r²SCAN on HSE06 geometries run on hafnium zirconate (HfZrO₄) (Pc, monoclinic), complex formed by tungsten on the hafnium site and nitrogen on the oxygen site, polar orthorhombic phase, Hf and Zr in alternate (001) planes, charge -1, spin 1, on the O site with 2 Hf and 2 Zr at a mean 2.19 Å, about C1 symmetry, nucleus: Zr with 6 O at 2.11 to 2.33 Å and 1 N at 2.18 Å, 3.35 Å from the atom with the most spin finished: site spin magnetisation (Voronoi-cell integration) = 0.017 electrons
optB88-vdW//rev-vdW-DF2 run on the reaction Si3H8* → SiH3SiH2SiH2* + H* on Co/Si-terminated CoSi(100) precovered with 3.4 CH2CHCH2 per nm², 1.17 nm² cell (remark: the same calculation in rev-vdW-DF2 missed its lab check on clean surfaces' barriers; the layer rearranges into a higher form than its reference, and a lower one may exist; the clean surface's value is doubtful; the top lies below the separated reactants or products) finished: ΔΔE_TS (covered − clean, each vs. gas phase) = 1.53 eV
DFT-r2SCAN run on β-trisilicon tetranitride (P6₃/m, hexagonal), complex formed by a silicon-on-nitrogen antisite and magnesium on the silicon site, 3-fold Si-coordinated N site, mean distance 1.74 Å, total magnetic moment 0 μB for q = +3 and 1 μB for q = +2 (remark: it has rearranged away from the named sites; this method missed its lab check) finished: (3+/2+) defect level above the top of the valence band = 1.80 eV, (3+/2+) defect level below the bottom of the conduction band = 3.19 eV
r²SCAN-D4/SMD//B3LYP-D4 run on aqueous oxidation of the Si-Si bond of SiH2(NH2)-SiH3 (a cluster model of silicon-rich nitride) by HO2⁻, extra explicit H2O: 3, etchant: 1 mol/L, reaction type: multistep oxidation (remark: this method missed its lab check) finished: Gibbs free energy of association of the separated reactants into the reactant complex at 25 °C = 13.2 kJ/mol, activation free energy from the separated reactants to the first transition state (Si–O bond formation) at 25 °C = 27.6 kJ/mol, G_rel of the first intermediate (uncleaved bond) at 25 °C, referenced to the free reactants = 16.9 kJ/mol, relative Gibbs free energy of transition state 2 vs. separated reactants, Si–O bond forming and Si–O bond breaking, at 25 °C = 39.1 kJ/mol, G_rel of intermediate 2 (adduct, 25 °C, reference: reactants at infinite separation) = 0.6 kJ/mol, Gibbs energy of the third transition state relative to the separated reactants (Si-O forms, Si-Si breaks and O-O breaks, 25 °C) = -3.0 kJ/mol
r²SCAN on HSE06 geometries run on monoclinic HfO2 (P21/c), Ti on Hf's site next to Zr on Hf's site, charge -2, spin 1, about C1 symmetry, nucleus: Zr with 7 O at 1.96 to 2.31 Å, part of the defect, 3.91 Å from the atom with the most spin finished: site spin magnetisation (Voronoi-cell integration) = 0.034 electrons
LAK with a full core hole on r²SCAN geometries run on low-density a-InGaZnO₄ model with ρ = 5.24 g·cm⁻³, O atom (neighbours Ga at 1.86 Å (which has 4 O), Zn at 1.99 Å (5 O), Zn at 2.06 Å (5 O), In at 2.34 Å (6 O)), pristine, quenched model 5, 1 eV broadening, energies calibrated against the measured ZnO peak (remark: not checked against measurements; a learned potential made the glass) finished: X-ray absorption cross-section σ at O K-edge peak 1 of 2 = 1.07 Mb, σ_abs at O K-edge peak 2 of 2 = 0.84 Mb
DFT-r2SCAN run on gallium aluminum arsenide (Ga₇AlAs₈) (F-43m, cubic), platinum on the gallium site, chemically ordered alloy, 4a site, 4 As neighbors, mean bond length 2.46 Å (remark: the spin is unsure) finished: N_unpaired (q = 0) = 1, N_unpaired (q = -1) = 2, N_unpaired (q = -2) = 1, on-site magnetic moment of Pt in the 0 charge state, integrated over the PAW sphere = 0.28 μB, on-site magnetic moment of Pt in the -1 charge state, integrated over the PAW sphere = 0.60 μB, on-site magnetic moment of Pt in the -2 charge state, integrated over the PAW sphere = 0.33 μB
DFT-r2SCAN run on GaAs (F-43m), Ga vacancy at the As core of the Lomer edge dislocation, Burgers vector 1/2⟨110⟩, line along ⟨110⟩, glide plane (001), core structure: 5/7 ring, one defect per 16.0 Å of line (remark: this method missed its lab check in Si; includes the potential of a charged line, which depends on the cell; the crystal between the cell's cores is strongly sheared) finished: defect–dislocation interaction energy at defect charge q = -1, with attraction counted as positive = 1.91 eV, defect–dislocation interaction energy at defect charge q = -2, with attraction counted as positive = 1.56 eV, defect–dislocation interaction energy at defect charge q = -3, with attraction counted as positive = 2.01 eV
DFT-r2SCAN run on amorphous indium gallium zinc oxide with an atomic ratio of In:Ga:Zn = 3:1:2, O atom (bonded to 2 In, 1 Ga and 1 Zn; 3.49 Å from the defect) at interstitial H (charge -1; as a hydroxyl; nearest metals Ga at 2.6 Å, In at 2.7 Å, In at 2.7 Å, Zn at 2.8 Å and Zn at 2.8 Å) (remark: not checked against measurements; a learned potential made the glass; metals trap two of the electrons, and in HSE06 such forms are almost never as stable as charge +1; includes a lasting rearrangement of the glass; without the cell's charged background, about 0.2 eV higher per unit of positive charge; with the core hole its sign may differ) finished: initial-state contribution to the O 1s binding energy shift from the average over O atoms in the defect-free film = 0.03 eV, O 1s binding energy shift in the initial-state approximation, relative to the same atom without the defect = -0.16 eV
DFT-r2SCAN run on niobium disilicide (NbSi₂) (P6₂22, hexagonal), interstitial cadmium diffusion finished: Cd magnetic moment in the lowest-energy configuration = 0 μB, relaxation volume Ω_rel of the lowest-energy state = 26.1 Å^3, minimum Cd-Si distance in the ground state = 2.53 Å, minimum Cd-Nb distance in the ground state = 2.72 Å
r²SCAN+rVV10 run on bare InP(110), reaction As4(g) → As4* (adsorption of a growth species), in-plane supercell area of 1.47 nm² finished: shortest bond from the adsorbed As to the surface's P = 2.72 Å, shortest bond from the adsorbed As to the surface's In = 2.99 Å
DFT-r2SCAN run on amorphous In-Ga-O with In:Ga = 1:2, Ga atom (neighbours O at 1.83, 1.89, 1.94 and 1.99 Å; nearest metal Ga at 2.91 Å; 1.65 Å from the defect) at an O vacancy (charge +1; the missing O was bonded to 3 Ga; nearest metals Ga at 1.6 Å, Ga at 1.8 Å, Ga at 2.1 Å, In at 3.1 Å and Ga at 3.6 Å) (remark: a learned potential made the glass; it may ionize in a larger cell; this form is never the stable one in HSE06) finished: N_s↑ − N_s↓ in the atom's PAW sphere = 0.039 electrons, α minus β p-electron population in the atom's PAW sphere = 0.044 electrons, spin-up minus spin-down d occupation in the atom's PAW sphere = 0.016 electrons